MnAuNiIn intermetallic (F-43m, #216), strained +2.25% in shear between [110] and [001] | DFT-PBEsol | mean nearest-neighbour (NN) spacing 2.670 Å | min. In–1NN distance 2.695 Å | longest center-to-vertex distance in the In coordination polyhedron 2.725 Å
BaInSb (I41md), on the lattice of BaInAs | DFT-PBEsol | mean nearest-neighbour (NN) spacing 2.972 Å | average of the 3 shortest interatomic distances from the Sb site 2.722 Å
magnesium tin oxide MgSn7O8 (I4mm, #107), strained +5.4% in shear between [100] and [001] | PBE+D3(BJ) | mean nearest-neighbour (NN) spacing 2.186 Å | min. Mg–1NN distance 1.983 Å | longest center-to-vertex distance in the Mg coordination polyhedron 1.987 Å
Hf2N (dihafnium nitride) (P42/mnm, #136), in the Ti2N lattice | DFT-PBEsol | mean nearest-neighbour (NN) spacing 2.032 Å | average of the 3 shortest interatomic distances from the Hf site 2.062 Å
zirconium vanadium nitride Zr3VN (Cmcm, #63), in the Zr3AlN lattice | DFT-PBE | mean nearest-neighbour (NN) spacing 2.406 Å | average of the 8 shortest interatomic distances from the V site 2.900 Å
C40 vanadium disilicide (P6422, #181), ε = -2.4% along [11-20], all other strain components zero | DFT-r2SCAN | mean nearest-neighbour (NN) spacing 2.463 Å | min. Si–1NN distance 2.455 Å | longest center-to-vertex distance in the Si coordination polyhedron 2.654 Å
niobium tungsten selenide NbW3Se8 (P-6m2, #187), in the NbW3S8 lattice | rev-vdW-DF2 | mean nearest-neighbour (NN) spacing 2.524 Å | average of the 3 shortest interatomic distances from the Se site 2.524 Å
Mo2STe3 (P3m1), +2% biaxial strain in the (0001) plane, other dimensions held | rev-vdW-DF2 | mean nearest-neighbour (NN) spacing 2.646 Å | min. Mo–1NN distance 2.475 Å | longest center-to-vertex distance in the Mo coordination polyhedron 2.747 Å
VMnAg5 intermetallic (Cm, #8), strained +1.12% in shear between [010] and [001] | DFT-PBEsol (remark: not the ground state) | mean nearest-neighbour (NN) spacing 2.789 Å | min. V–1NN distance 2.785 Å | longest center-to-vertex distance in the V coordination polyhedron 2.908 Å
ordered Mo0.5W0.5S2, two-dimensional (2D) nanosheet | DFT-PBE | mean nearest-neighbour (NN) spacing 2.414 Å | vertical height h between the lowest and highest atoms 3.135 Å | lattice parameter a 3.185 Å | length of lattice vector b 5.518 Å | average of the 6 shortest interatomic distances from the W site 2.416 Å
Pd2Au3Cu2Si3 (P2/m), +1.6% uniaxial strain along [010], other dimensions held | DFT-PBEsol | mean nearest-neighbour (NN) spacing 2.466 Å | min. Cu–1NN distance 2.376 Å | longest center-to-vertex distance in the Cu coordination polyhedron 2.882 Å
Sb2Te3, sheet | DFT-PBE | mean nearest-neighbour (NN) spacing 2.928 Å | vertical height h between the lowest and highest atoms 6.523 Å | lattice parameter a 4.295 Å | length of lattice vector b 10.77 Å | average distance from the Te site to the atoms in its nearest-neighbour shell 2.985 Å
wurtzite indium monoarsenide (P63mc, #186) | DFT-PBEsol | mean nearest-neighbour (NN) spacing 2.629 Å | lattice parameter a 4.288 Å | cell parameter along the c axis 7.048 Å | average of the 4 shortest interatomic distances from the In site 2.631 Å [experiment: a = 4.274 Å (wurtzite)]
VAsH (P3m1, #156), in the VAsF lattice | PBE+D3(BJ) | mean nearest-neighbour (NN) spacing 2.098 Å | average of the 3 shortest interatomic distances from the H site 1.853 Å
BaSe3 (barium triselenide) (P-421m, #113), ε = +3% along [100], all other strain components zero | DFT-PBEsol | mean nearest-neighbour (NN) spacing 2.637 Å | min. Ba–1NN distance 3.334 Å | longest center-to-vertex distance in the Ba coordination polyhedron 4.134 Å
CrKAs2O7 (C2, #5), -4.5% biaxial strain parallel to (001), zero out-of-plane strain | DFT-PBEsol | mean nearest-neighbour (NN) spacing 1.799 Å | min. O–1NN distance 1.681 Å | longest center-to-vertex distance in the O coordination polyhedron 1.777 Å
GaTe, sheet, +0.75% biaxial strain in its plane | DFT-PBE | mean nearest-neighbour (NN) spacing 2.594 Å | vertical height h between the lowest and highest atoms 4.998 Å | min. Te–1NN distance 2.712 Å | longest center-to-vertex distance in the Te coordination polyhedron 2.712 Å
SnCdPSb (R3m, #160), in the CdGePSb lattice | DFT-PBEsol | mean nearest-neighbour (NN) spacing 2.530 Å | average of the 4 shortest interatomic distances from the Sn site 2.595 Å
Rh (Fm-3m) | DFT-PBEsol (remark: doubtful) | mean nearest-neighbour (NN) spacing 2.672 Å
CrNbS4 (Cmmm), +2% uniaxial strain along [001], other dimensions held | DFT-PBEsol | mean nearest-neighbour (NN) spacing 2.345 Å | min. Cr–1NN distance 2.307 Å | longest center-to-vertex distance in the Cr coordination polyhedron 2.367 Å
hafnium zirconium nitride HfZr5N6 (Pmmm, #47), strained +1.8% in shear between [010] and [100] | DFT-PBEsol | mean nearest-neighbour (NN) spacing 2.262 Å | min. Zr–1NN distance 2.268 Å | longest center-to-vertex distance in the Zr coordination polyhedron 2.303 Å
In2CO (R-3m, #166), ε = -2.4% along [0001], all other strain components zero | DFT-PBE | mean nearest-neighbour (NN) spacing 2.365 Å | min. O–1NN distance 2.453 Å | longest center-to-vertex distance in the O coordination polyhedron 2.453 Å
GeZnSnO4 (Pmma, #51), in the CdZnSnO4 lattice | DFT-PBE | mean nearest-neighbour (NN) spacing 2.061 Å | average of the 6 shortest interatomic distances from the Ge site 2.348 Å
PbTiO3 (lead(II) titanate) (R3m, #160), in the BaTiO3 lattice | DFT-PBE | mean nearest-neighbour (NN) spacing 1.990 Å | average of the 12 shortest interatomic distances from the Pb site 2.911 Å
copper cobalt germanide CuCo2Ge2 (Pmma, #51), +1.6% biaxial strain parallel to (100), zero out-of-plane strain | DFT-PBE | mean nearest-neighbour (NN) spacing 2.442 Å | min. Ge–1NN distance 2.412 Å | longest center-to-vertex distance in the Ge coordination polyhedron 2.687 Å
SnPbSSe (R3m, #160), +1.6% biaxial strain parallel to (0001), zero out-of-plane strain | DFT-PBEsol | mean nearest-neighbour (NN) spacing 2.957 Å | min. Se–1NN distance 3.000 Å | longest center-to-vertex distance in the Se coordination polyhedron 3.066 Å
ordered Al0.5In0.5CuO2 (P-3m1, #164), in the ScCu2InO4 lattice | DFT-PBEsol | mean nearest-neighbour (NN) spacing 1.927 Å | average of the 6 shortest interatomic distances from the Al site 2.075 Å
ordered Ga0.5Al0.5P0.5Sb0.5 (I212121, #24), strained +3.6% in shear between [100] and [001] | DFT-PBE | mean nearest-neighbour (NN) spacing 2.480 Å | min. P–1NN distance 2.425 Å | longest center-to-vertex distance in the P coordination polyhedron 2.474 Å
GaCu2Zn intermetallic (P4/mmm, #123), in the NiCu2Zn lattice | DFT-PBE | mean nearest-neighbour (NN) spacing 2.547 Å | average of the 12 shortest interatomic distances from the Ga site 2.572 Å
ordered In2S1.5Te1.5, two-dimensional (2D) nanosheet | DFT-PBEsol | mean nearest-neighbour (NN) spacing 2.651 Å | vertical height h between the lowest and highest atoms 7.067 Å | lattice parameter a 3.882 Å | length of lattice vector b 7.044 Å | average of the 6 shortest interatomic distances from the In site 2.849 Å
hafnium niobium oxide HfNbO4 (R-3m, #166), -3% biaxial strain parallel to (0001), zero out-of-plane strain | DFT-PBEsol | mean nearest-neighbour (NN) spacing 2.105 Å | min. O–1NN distance 2.099 Å | longest center-to-vertex distance in the O coordination polyhedron 2.166 Å
cubic barium metatitanate (Pm-3m, #221), -3% biaxial strain parallel to (111), zero out-of-plane strain | DFT-PBE | mean nearest-neighbour (NN) spacing 2.134 Å | min. Ba–1NN distance 2.766 Å | longest center-to-vertex distance in the Ba coordination polyhedron 2.824 Å